Computed values

| compound | symmetry | case | functional | result | experiment |
|---|---|---|---|---|---|
| Ca4Sb2S | I-42d | - | r2SCAN+rVV10 | density 3.71 g/cm3; ΔE vs. competing phases 68 meV/atom; cohesive energy of the solid 4.01 eV atom⁻¹ | - |
| CdBiSb | P1 | - | r2SCAN+rVV10 | density 8.46 g/cm3; ΔE vs. competing phases 116 meV/atom; cohesive energy of the solid 2.14 eV atom⁻¹; electronic DOS g(E_F) 0.38 per eV per atom | - |
| HfW15Ru48 | Fmm2 | - | r²SCAN | density 14.32 g/cm3; ΔE vs. competing phases 21 meV/atom; cohesive energy of the solid 6.75 eV atom⁻¹; electronic DOS g(E_F) 1.07 per eV per atom | - |
| MgPdAl | Imma | - | r²SCAN | density 5.29 g/cm3; ΔE vs. competing phases 19 meV/atom; cohesive energy of the solid 3.79 eV atom⁻¹; electronic DOS g(E_F) 0.28 per eV per atom | - |
| Na2TlGdCl6 | P21 | - | r²SCAN | density 3.76 g/cm3; ΔE vs. competing phases 20 meV/atom; cohesive energy of the solid 3.73 eV atom⁻¹ | - |
| W15Mo16Rh | F-43m | - | r²SCAN | density 14.53 g/cm3; ΔE vs. competing phases 38 meV/atom; cohesive energy of the solid 6.70 eV atom⁻¹; electronic DOS g(E_F) 0.56 per eV per atom | - |
| Zr3S4 | C2/m | - | r²SCAN | density 4.79 g/cm3; ΔE vs. competing phases 45 meV/atom; cohesive energy of the solid 5.95 eV atom⁻¹; electronic DOS g(E_F) 0.45 per eV per atom | - |
| BaGe3O4 | P-62c | - | r²SCAN | density 5.12 g/cm3; ΔE vs. competing phases 110 meV/atom; cohesive energy of the solid 4.93 eV atom⁻¹ | - |
| defect chalcopyrite CdIn2Te4 | I-4 | - | r²SCAN | density 5.56 g/cm3; ΔE vs. competing phases -18 meV/atom; cohesive energy of the solid 2.65 eV atom⁻¹ | density 5.9 g/cm³ (defect chalcopyrite) |
| zinc-blende CoO | F-43m | - | r²SCAN | density 5.46 g/cm3; ΔE vs. competing phases 75 meV/atom; cohesive energy of the solid 4.90 eV atom⁻¹ | CoO (Fm-3m): cohesive energy 911.8 kJ/mol (298 K); CoO (halite, Fm-3m): density 6.45 g/cm³ (calculated from molar volume) |
| Sn16O31Te | Fmm2 | no spin | r2SCANh | density 6.98 g/cm3 | - |
| AlB2-type YB2 | - | - | r²SCAN | density 5.04 g/cm3; cohesive energy of the solid 6.13 eV atom⁻¹; electronic DOS g(E_F) 0.285 per eV per atom | density 5.07 g/cm³ (AlB2 type, calculated from lattice constants, X-ray density) |
| Nb4N3 | P-31m | - | r²SCAN | density 8.08 g/cm3; ΔE vs. competing phases 155 meV/atom; cohesive energy of the solid 6.79 eV atom⁻¹; electronic DOS g(E_F) 0.49 per eV per atom | NbN0.75 (alloy, tetragonal, I4/mmm): density 8.32 g/cm³ (300 K, 42.9 at.% N) |
| Ta3GaC2 | P63/mmc | - | r²SCAN | density 13.45 g/cm3; ΔE vs. competing phases -7 meV/atom; cohesive energy of the solid 7.59 eV atom⁻¹; electronic DOS g(E_F) 0.08 per eV per atom | - |
| Nb2SnC MAX phase | P63/mmc | - | r²SCAN | density 8.26 g/cm3; ΔE vs. competing phases -32 meV/atom; cohesive energy of the solid 6.42 eV atom⁻¹; electronic DOS g(E_F) 0.41 per eV per atom | density 8.4 g/cm³ |
| ε1-Cu3Ge | - | - | r²SCAN | density 8.86 g/cm3; ΔE vs. competing phases 10 meV/atom; cohesive energy of the solid 3.88 eV atom⁻¹; electronic DOS g(E_F) 0.26 per eV per atom | - |